First-principles data

At the r2SCAN+rVV10 level, LiSrN (P4$_2$/mmc) shows a magnetic moment of 0.0 μ_B/atom.

At the r2SCAN+rVV10 level, LaIn$_2$Bi (P4/mmm) shows a magnetic moment of 0.0 μ_B/atom.

At the DFT-r2SCAN level, Ti4MnRu3 (P4/mmm) (remark: the magnetic order is undecided) shows a magnetic moment of 0.1 μ_B/atom.

At the r2SCAN+U level, nickel(II) metavanadate (NiV$_2$O$_6$) (C2/m) (remark: the magnetic order is undecided) shows a magnetic moment of 0.0 μ_B/atom.

At the B3LYP level, Ca3Zr4V(AsO4)8 (Fmm2) (remark: the magnetic order is undecided) shows a magnetic moment of 0.1 μ_B/atom.

At the DFT-r2SCAN level, Lu(SeO$_3$)F (P2$_1$/m) shows a magnetic moment of 0.0 μ_B/atom.

At the r2SCAN+rVV10 level, Cu2MgSiTe3Se (Cm) shows a magnetic moment of 0.0 μ_B/atom.

According to DFT-r2SCAN, Ba$_2$Hf$_7$O$_{16}$ (R-3) has a magnetic moment of 0.0 μ_B/atom.

According to DFT-r2SCAN, Ba$_3$Pt$_4$As$_4$ (Immm) has a magnetic moment of 0.0 μ_B/atom.

At the DFT-PBEsol level, AuGa (Pnma) shows a magnetic moment of 0.0 μ_B/atom.

According to r2SCAN+rVV10, CoTaTe3 (P21/m) (remark: the magnetic order is undecided) has a magnetic moment of 0.0 μ_B/atom.

According to DFT-r2SCAN, Ca$_2$AlO$_3$I (P4/nmm) has a magnetic moment of 0.0 μ_B/atom.